Simulation summary

With HSE06 + one-dimensional multiphonon theory, we obtain for a phosphorus–phosphorus defect pair (P_Si–P_Si) in beta-silicon nitride (N↑ − N↓ equivalent to 1 μB at q = +1 and 0 μB at q = 0, higher-lying local minimum at q = +1) (remark: it has rearranged away from the named sites; one charge is never the lowest (negative U); such values missed their lab check badly, and real capture can be far faster) a direct multiphonon hole capture cross-section at room temperature, charge state 0 of 1.9e-16 cm², a direct multiphonon hole capture cross-section at 150 K, charge state 0 of 2.3e-16 cm², a direct multiphonon hole capture cross-section at 450 K, charge state 0 of 1.8e-16 cm², a direct multiphonon hole capture coefficient at room temperature for the defect in charge state 0 of 2.2e-09 cm³/s and an activation energy of the hole capture cross section near 300 K for charge state 0 of 0.00 eV.
With r2SCAN molecular dynamics, we obtain for one impact of a neutral 25 eV Ar atom on α-cristobalite SiO2(101) at 4.9 single silanols nm⁻² after addition of HCl (4.9 nm⁻²) (normal incidence, impact parameter 1.69 Å to H (0.7 Å above the top) and 1.79 Å to O (at the top), slab at 0 K, at the instant of peak force on the projectile) (remark: one trajectory, not a mean) a net force on the projectile of 29.5 eV/Å, a projectile–nearest Si distance of 1.64 Å, a depth of the projectile relative to the highest host atom (positive below, negative above) of 1.59 Å and an E_kin of the projectile of 3.44 eV.
Calculations on a Cl atom (bonded to 3 Ta of the surface) of the adsorbed product of the step SiH2Cl2 → SiH2Cl* + Cl* on clean Ta(110) (coverage = 0.81/nm2) with r2SCAN+rVV10 (remark: the product may have lower forms) yield a shortest Cl(adsorbate)–Ta(surface) bond length of 2.53 Å, a longest Cl–Ta(surf) bond length of 2.61 Å and a vertical position with respect to the top non-H surface atom prior to adsorption of 1.9 Å.
Calculations on tetragonal (P42/nmc) HfO2 doped with 12.5 at.% Ti (cation basis) (coherent with the (111) plane of the polar phase at -2% biaxial strain, in its own most stable orientation, one SQS supercell (Hf28Ti4O64)) with r2SCAN (remark: not checked against measurements; the tetragonal cell is distorted, and is tetragonal only on average) yield a min(a_pc, b_pc, c_pc) of 5.035 Å, an intermediate pseudocubic lattice constant of 5.042 Å and a largest pseudocubic lattice parameter of 5.231 Å.
Calculations on cleavage along a (001) plane doped with Ir at Mo sites in molybdenum disilicide (I4/mmm) (C11b structure, 2.44 Ir per nm² or 1 per 4 primitive cells of the plane, charge-neutral cell, cleaved between atomic planes 1.33 Å apart, Si-terminated on both sides, Ir at the relaxed surface after cleavage) with r2SCAN yield a work function φ (of the face with Ir) of 5.08 eV.
Calculations on an N atom (bonded to 2 C and Si; one of 3 alike) of intact adsorbed SiH(NMe2)3 on clean Cu(111) (coverage = 1.14/nm2) with r2SCAN ΔSCF on r2SCAN+rVV10 geometries (remark: not checked against measurements; the hole is probably overscreened in this small cell) yield a N 1s CLS (ref.: N bonded to 2 C and Si in SiH(NMe2)3 gas, WF of adsorbate-free surface added) of -0.01 eV.
Calculations on a free-standing wire, 0.62 nm across and running along [0001], of Pt2Al3 (P-3m1) (wire stoichiometry Al6Pt4, 10 atoms in the 1D unit cell) with r2SCAN (remark: this method missed its lab check on elements' work functions; counted from a Fermi level inside its gap) yield a workfunction ϕ of 4.39 eV.
Calculations on Si3H8 adsorbed on a silicon-terminated NbSi2(10-12) slab precovered with 5.2 iodine atoms per nm² (A = 1.53 nm²) with optB88-vdW//rev-vdW-DF2 (remark: the same calculation in rev-vdW-DF2 missed its lab check on clean surfaces; an adsorbed state may be short-lived) yield an adsorption energy E_ads (negative = bound) of -0.69 eV.
Calculations on an O atom (bonded to 3 Ga; 3.01 Å from the defect) at interstitial H (charge -1; as a hydroxyl; nearest metals Zn at 2.6 Å, Ga at 2.6 Å, Zn at 2.7 Å, Zn at 2.8 Å and Ga at 2.9 Å) in amorphous Ga-Zn oxide (Ga:Zn = 1:1) with HSE06 on r2SCAN geometries (remark: such values missed their lab check; a learned potential made the glass; metals trap two of the electrons) yield a C_Q(¹⁷O) of 5.66 MHz.
With HSE06-D3(BJ)//r2SCAN+rVV10, we obtain for the reaction Sn* + 4 F* + Hdmae(g) → Sn vacancy + SnF3(dmae)(g) + HF(g) (dmae = 2-dimethylaminoethoxide) at a top Sn atom (originally bonded to 5 O and 1 F) on fluorinated (110) surface of rutile SnO2 bearing 9.3 F atoms per nm² (cell area 1.29 nm²) (remark: r2SCAN+rVV10 missed its lab check on which materials etch; sensitive to the slab's thickness) an overall reaction energy per removed atom of 4.94 eV.
With transition-state theory on r2SCAN+rVV10, we obtain for the reaction Mg-O + HF → Mg-F + H-O of one molecule with one Mg-O bond in amorphous MgAl2O4 (at one 1.96 Å bond picked for a low transition state, with the attacked Mg bonded to 5 O, and the leaving O to 2 Al and 1 Mg at angles of 109° and 133° to the bond) (remark: not checked against measurements; a learned potential made the glass; other bonds change too; includes the molecule's move from another atom, where it may react more easily; rough, as the saddle's unstable mode wasn't resolved; the attacked bond doesn't fully break; no tunnelling or back reaction) a log₁₀ A (pre-exponential factor A in s⁻¹, with zero-point correction, 25 °C) of 13.3, a log₁₀ A (pre-exponential factor A in s⁻¹, with zero-point correction, 400 °C) of 12.9 and a log₁₀ A (pre-exponential factor A in s⁻¹, with zero-point correction, 900 °C) of 12.8.
With rev-vdW-DF2, we obtain for the SiH2N(CH3)2–H bond-breaking step SiH3N(CH3)2* → SiH2N(CH3)2* + H* on Si-terminated CoSi2(111) with 1.8 PF3 nm⁻² preadsorbed (A = 1.12 nm²) a transition-state Si–H bond length for the bond being broken of 1.58 Å, an absolute value of the transition-state imaginary frequency, frozen slab of 311 cm^-1, a q_Bader(ads) at the TS of -0.20 e and a change in forward activation energy on including zero-point energy of -0.06 eV.
With r2SCAN, we obtain for an O vacancy with one H 2.6 Å away (charge 0; as H on metal; the missing O was bonded to 3 In and 1 Zn; the metals nearest to the vacant site are In at 1.8 Å, Zn at 1.9 Å, In at 2.2 Å, In at 2.7 Å and In at 3.4 Å) in amorphous In-Zn oxide (In:Zn = 2:1) (remark: not checked against measurements; a learned potential made the glass; the structure isn't a minimum in HSE06; it may ionize in a larger cell; this form is never the stable one in HSE06) an rms width of the whole ESR spectrum from In, Ga and H hyperfine coupling of 179.9 mT, a second-moment width √M_2 of the full In, Ga and H ESR hyperfine envelope omitting the nucleus with the largest share of M_2 of 21.5 mT and a spin-density participation ratio normalised to a cell of about 170 atoms of 0.062.
Calculations on an N dangling bond (backed by three Ga) near the interface of Si₃N₄ on GaN(11̄00) (interface 1, 0.8 Å into the GaN, Fermi level at the valence-band maximum of GaN, relative to the H₂ molecule) with HSE06 (remark: one site in one model; not checked against measurements) yield a defect formation energy at charge +1, measured from the H-passivated configuration of the site of 1.53 eV and a defect formation energy at charge -1, measured from the H-passivated configuration of the site of 4.11 eV.
With HSE06 on r2SCAN geometries, we obtain for an O atom (bonded to 1 In and 2 Ga at 1.85 to 2.23 Å) in amorphous In-Ga-Zn oxide (In:Ga:Zn = 1:2:1) (defect-free, quenched sample 6) (remark: such values missed their lab check; a learned potential made the glass) a C_Q(¹⁷O) of -3.97 MHz.
With DD-PBE0 on HSE06 geometries, we obtain for a calcium–gallium defect pair (Ca_Al–Ga_Al) in 2H-aluminum nitride (charge 0, spin 1/2, about C1 symmetry, nucleus: Ca with 5 N at 2.18 to 2.92 Å, part of the defect, 2.22 Å from the atom with the most spin) (remark: the isotropic part lacks core polarization) an isotropic ⁴³Ca hyperfine coupling a of -13.5 MHz and an anisotropic ⁴³Ca hyperfine constant b (A∥ = a + 2b) of -8.00 MHz.
With HSE06 on r2SCAN geometries, we obtain for an O atom (bonded to 1 In and 2 Ga at 1.82 to 2.11 Å) (the lower in coupling of 2 such) in amorphous In-Ga-O with In:Ga = 1:1 (pristine, quenched model 7) (remark: such values missed their lab check; a learned potential made the glass) a C_Q(¹⁷O) of 5.27 MHz.
Calculations on the gas-phase abstraction pathway from SiH(CH3)3 + F to Si(CH3)3 + HF with r2SCAN-D4//ωB97X-D3(BJ) yield a molar reaction enthalpy Δ_rH at T = 298 K of -178.2 kJ/mol.
Calculations on CH3CH2OH* → CH3CHOH* + H* on Ir(111) with 2.5 nm⁻² of preadsorbed N,N'-dimethylacetamidinate (1.61 nm² cell, Me-amd: N,N'-dimethylacetamidinate) with RPBE//rev-vdW-DF2 (remark: not checked against measurements) yield a reaction energy for separately adsorbed reactants and products of 0.56 eV.
With HSE06 on r2SCAN geometries, we obtain for a Ga atom (bonded to 5 O; to 4 O without the defect; 2.92 Å from the defect) at interstitial H (charge +1; as a hydroxyl; nearest metals Ga at 2.3 Å, Ga at 2.4 Å, Ga at 2.7 Å, Ga at 2.9 Å and Ga at 3.0 Å) in amorphous Ga-Zn-O with Ga:Zn = 5:1 (remark: such values missed their lab check; a learned potential made the glass; the sign means little, as η is near 1) a gallium-71 quadrupolar coupling C_Q of -22.7 MHz.
With HSE06 ΔSCF on r2SCAN geometries, we obtain for an O atom (neighbours Ga at 1.83 Å (which has 5 O), Ga at 1.92 Å (5 O), Ga at 1.96 Å (5 O); 2.17 Å from the defect) at an O vacancy holding one H (charge +1; as H on metal; the missing O was bonded to 3 Ga; nearest metals Ga at 1.6 Å, Ga at 2.8 Å, Ga at 3.0 Å, Ga at 3.1 Å and Ga at 3.3 Å) in Ga2O3 (amorphous) (remark: not checked against measurements; a learned potential made the glass; without the cell's charged background, about 0.2 eV higher per unit of positive charge) an O 1s XPS binding energy shift vs. the mean over O atoms in the defect-free film of 0.54 eV.
With HISS, we obtain for Ge on Ga's site next to a vacancy of Ga in wurtzite GaN (P63mc) (net spin 2 μB at charge 0 and 1 μB at charge -1) (remark: such barriers missed their lab check, and real ones can be far lower) a Marcus barrier for electron capture in charge state 0 of 0.73 eV and an activation barrier for capture of a hole at charge -1, Marcus model of 0.48 eV.
With G0W0@ωB97X-D3(BJ)//ωB97X-D3(BJ), we obtain for gaseous Sb(CF3)2 (name: bis(trifluoromethyl)antimony) (remark: not checked against measurements) an ionization energy of occupied level 1, counted from the highest, degenerate levels grouped of 9.6 eV, an ionization energy of occupied level 2, counted from the highest, degenerate levels grouped of 11.0 eV, an ionization energy of occupied level 3, counted from the highest, degenerate levels grouped of 11.3 eV, an ionization energy of occupied level 4, counted from the highest, degenerate levels grouped of 12.0 eV, an ionization energy of occupied level 5, counted from the highest, degenerate levels grouped of 15.3 eV and an ionization energy of occupied level 6, counted from the highest, degenerate levels grouped of 15.9 eV.
With transition-state theory on rev-vdW-DF2//r2SCAN+rVV10, we obtain for the etch step COF2(g) → COF (on 1 O) + F (on 1 W) (COF2 breaking its C-F bond) on WO3(001) (monoclinic phase, bare surface) (cell area 1.08 nm²) (remark: not checked against measurements) a log10 of the rate per vacant site in s⁻¹ for barrier crossing from the gas phase, 1 Torr and 25 °C of -6.9, a log10 of the rate per vacant site in s⁻¹ for barrier crossing from the gas phase, 1 Torr and 250 °C of -3.8, a log10 of the rate per vacant site in s⁻¹ for barrier crossing from the gas phase, 1 Torr and 600 °C of -2.0, a base-10 logarithm of the forward rate constant in s⁻¹ at 25 °C, with the adsorbed state as the initial state of -3.9, a base-10 logarithm of the forward rate constant in s⁻¹ at 250 °C, with the adsorbed state as the initial state of 2.8 and a base-10 logarithm of the forward rate constant in s⁻¹ at 600 °C, with the adsorbed state as the initial state of 6.4.
Calculations on a carbon–scandium defect pair (C_O–Sc_Zr) in m-zirconia (energetically preferred configuration in each charge state) with HSE06 (remark: the pair may not be bound; not checked against measurements) yield a relaxation volume for q = -3, E_F at the VBM of 8.3 Å³, a relaxation volume in charge state -3 with the Fermi level at the conduction band minimum of 10.1 Å³, a biaxial strain coefficient of the formation energy ((001) plane, tensile strain positive) in charge state -3, Fermi energy at the valence-band maximum of -234 meV/% and a formation energy change per unit tensile strain under [100] uniaxial stress, q = -3, E_F at the valence band maximum of -164 meV/%.
With HSE06, we obtain for a lead substitutional on hafnium in baddeleyite-type hafnium oxide (charge -1, spin 1/2, about C1 symmetry, nucleus: O with 3 Hf at 2.12 to 2.19 Å and 1 Pb at 2.30 Å, 2.3 Å from the atom with the most spin) (remark: this charge is never the stable one) a ¹⁷O HFC principal value A_ii (lowest in magnitude) of -57.7 MHz, a principal component of A(¹⁷O) with the second-largest magnitude of -57.9 MHz, a ¹⁷O principal hyperfine coupling constant (largest in magnitude) of -108 MHz and a core spin-polarisation contribution to A_iso(¹⁷O) of 13.2 MHz.
Calculations on Mg diffusion along the coincidence interface of Cu(111) with bcc Ta(110) (near-coincidence match 14:10, rotated through 10.2°, Ta layer strained in plane by 3.1% and -2.7%) with r2SCAN (remark: this method missed its lab check; an idealized interface) yield a diffusion barrier of the Mg_CuV_Cu pair along [-101] of 1.27 eV and a diffusion barrier of the Mg_CuV_Cu pair along [1-21] of 1.27 eV.
Calculations on a free-standing (001) nanofilm (thickness 1.14 nm) of tantalum phosphide (I4_1md) (thickness: 8 atomic layers, termination: asymmetric (Ta on top), top-side adsorbate: ordered F at 9 atoms/nm², temperature: 300 K, transport axis: in-plane <100> with the lower conductance) with PBEsol + non-self-consistent spin-orbit coupling on rescaled r2SCAN geometries (remark: not checked against measurements) yield a ballistic conductance per unit width G/W of 3.60 G₀/nm, a ballistic conductance per unit cross-sectional area of 0.246 ×10¹⁵ S/m², a ballistic conductance per unit area normalised by its bulk value of 6.89 and a conductivity relative to bulk at the same constant relaxation time of 5.54.
Calculations on the reaction Pb (adatom) + Si (top layer) → Pb (top layer) + Si (adatom) (an adatom's exchange into the top layer) on clean Si0.75Ge0.25(001)-2×1, strained to the lattice of Si (−1.0%) (2.36 nm² cell) with transition-state theory on rev-vdW-DF2//r2SCAN+rVV10 (remark: not checked against measurements; a structure isn't fully relaxed; one random arrangement of the alloy) yield a lg(k/s⁻¹) at 400 °C of 3.3, a lg(k/s⁻¹) at 600 °C of 5.5, a lg(k/s⁻¹) at 800 °C of 6.9 and a lg(k/s⁻¹) at 1000 °C of 7.9.
With LAK on r2SCAN+rVV10 geometries, we obtain for 2H-MoTe2 (P63/mmc) substitutionally doped with zirconium to 5.4×10²⁰ cm⁻³ (4.17% of the molybdenum sites) (layered bulk, q = 0 dopants in a periodic supercell, cell fixed at the host r2SCAN+rVV10 lattice, dopant site mm2, spin-orbit coupling not included) (remark: not checked against measurements; another form is close in energy, and other methods may prefer it; the valence band edge is ill-defined) a theoretical centre of gravity of the majority-spin impurity band in the band gap above the top of the valence band of 0.80 eV, a theoretical offset from the valence band maximum to the bottom of the majority-spin in-gap dopant band of 0.62 eV, a theoretical E_top − E_VBM of the majority-spin in-gap impurity band of 0.89 eV, a filling fraction of the dopant-induced majority-spin band in the gap of 0.0 %, a degree of localisation on Zr of the majority-spin impurity band in the gap of 1 % and a contribution of the atoms neighboring Zr to the majority-spin in-gap impurity band of 6 %.
With r2SCAN on HSE06 geometries, we obtain for Y on Ge's site in alpha-quartz GeO2 (P3121) (charge +1, spin 1, about C1 symmetry, nucleus: O with 1 Ge at 1.81 Å and 1 Y at 2.44 Å, 2.91 Å from the atom with the most spin) (remark: a lower, rearranged state exists; the ground state is unsure; in a test radical the isotropic part was over 25% off the all-electron value) a ¹⁷O hyperfine coupling (A_xx + A_yy + A_zz)/3 of -48.0 MHz and an anisotropic ¹⁷O hyperfine coupling constant b (A∥ = a + 2b) of -62.9 MHz.
Calculations on gaseous Al2(NHtBu)2(NMe2)4 (from the P21/c polymorph, 2 formula units per primitive cell) with rev-vdW-DF2 yield a lowest vibrational frequency in the harmonic approximation of 19 cm^-1.